Simulation summary

crystal  functional  remark  result
Zr18.4Nb7.2Ta5.6O68.8 glass  r²SCAN with HSE06's shift  a learned potential made the glass  calculated E_Tauc 4.45 eV; RI at 633 nm 2.194
Si16.7B8.3P8.3O66.7 glass  r²SCAN with HSE06's shift  a learned potential made the glass  calculated E_Tauc 7.73 eV; RI at 633 nm 1.473
amorphous Si43Y26Zr24B7 oxide  r²SCAN with HSE06's shift  a learned potential made the glass  calculated E_Tauc 5.60 eV; RI at 633 nm 1.805
Zr18Ti10.1Pb7.9O64 glass  r²SCAN with HSE06's shift  a learned potential made the glass  calculated E_Tauc 3.86 eV; RI at 633 nm 2.255
Ga10.7Ge9.3Zn8.5W7.1O64.4 glass  r²SCAN with HSE06's shift  a learned potential made the glass  calculated E_Tauc 4.27 eV; RI at 633 nm 1.847
Zr–La–Hf–O–N glass (18 at.% Zr, 9.7 at.% La, 8.3 at.% Hf, 57.6 at.% O and 6.4 at.% N)  r²SCAN with HSE06's shift  a learned potential made the glass  calculated E_Tauc 4.23 eV; RI at 633 nm 2.203
Si–B–O–N glass (35.1 at.% Si, 2.2 at.% B, 40.7 at.% O and 21.9 at.% N)  r²SCAN with HSE06's shift  a learned potential made the glass  calculated E_Tauc 5.34 eV; RI at 633 nm 1.650
GeAsTe glass (atomic ratio Ge:As:Te = 18:30:52)  r²SCAN with HSE06's shift  a learned potential made the glass; this method failed a lab check: Tauc gap, between like materials  calculated E_Tauc 0.723 eV
GeSbSe glass (atomic ratio Ge:Sb:Se = 11:25:64)  r²SCAN with HSE06's shift  a learned potential made the glass; this method failed a lab check: Tauc gap, between like materials  calculated E_Tauc 1.59 eV
GeSiS glass (atomic ratio Ge:Si:S = 50:8:42)  r²SCAN with HSE06's shift  a learned potential made the glass; this method failed a lab check: Tauc gap, between like materials  calculated E_Tauc 0.729 eV
amorphous Si58Ba26Al8Zr8 oxide  r²SCAN with HSE06's shift  a learned potential made the glass  calculated E_Tauc 5.94 eV; RI at 633 nm 1.635
GeSeS glass (atomic ratio Ge:Se:S = 30:22:48)  r²SCAN with HSE06's shift  a learned potential made the glass; this method failed a lab check: Tauc gap, between like materials  calculated E_Tauc 2.07 eV
La18.6Nb12.4Ti3.4O65.6 glass  r²SCAN with HSE06's shift  a learned potential made the glass  calculated E_Tauc 4.67 eV; RI at 633 nm 2.109
GeSiSbTe glass (atomic ratio Ge:Si:Sb:Te = 5:20:45:30)  r²SCAN with HSE06's shift  a learned potential made the glass; this method failed a lab check: Tauc gap, between like materials  calculated E_Tauc 0.534 eV
Hf–Lu–O–N glass (33.5 at.% Hf, 5.9 at.% Lu, 30.3 at.% O and 30.3 at.% N)  r²SCAN with HSE06's shift  a learned potential made the glass  calculated E_Tauc 3.08 eV; RI at 633 nm 2.476
amorphous P10Se80Te10  r²SCAN with HSE06's shift  a learned potential made the glass; this method failed a lab check: Tauc gap, between like materials  calculated E_Tauc 1.30 eV